bare (111) face of copper, trimethylamine adsorbed, cell footprint 0.88 nm², gas pressure set to 10 Pa by transition-state theory on rev-vdW-DF2//r2SCAN+rVV10 (remark: this method missed its lab check on desorption) → log10(θ) at adsorption-desorption equilibrium for the intact molecule, 250 °C, reactions ignored -5.4
bare (0001) face of ruthenium, bis(cyclopentadienyl)ruthenium adsorbed on a full inhibitor layer of butanal (bound by butanal → C4H7O* + ½ H2; 3.8 per nm²), cell footprint 1.57 nm², gas pressure set to 10 Pa by transition-state theory on r2SCAN+rVV10 (remark: not checked against measurements; with estimated vibrations) → log10(θ) at adsorption-desorption equilibrium for the intact molecule, 250 °C, reactions ignored -6.2
bare Mo(110), MoOCl4 adsorbed on a full inhibitor layer of ethanol (bound by EtOH → C2H5O* + ½ H2; 5.9 per nm²), less one molecule per cell,, 1.54 nm² cell, gas at 10 Pa by transition-state theory on r2SCAN+rVV10 (remark: not checked against measurements; the adsorbed precursor is ionized, so this holds only at about one per cell; the reference layer relaxed to a lower form; with estimated vibrations) → log10(θ) at adsorption-desorption equilibrium for the intact molecule, 400 °C, reactions ignored 0.0
amorphous HfO2 with 6.7 OH per nm², tetrakis(tert-butoxo)hafnium adsorbed, 2.39 nm² cell, gas at 10 Pa by transition-state theory on rev-vdW-DF2//r2SCAN+rVV10 (remark: not checked against measurements; one patch of a glass that a learned potential made) → log10(θ) at adsorption-desorption equilibrium for the intact molecule, 250 °C, reactions ignored -4.7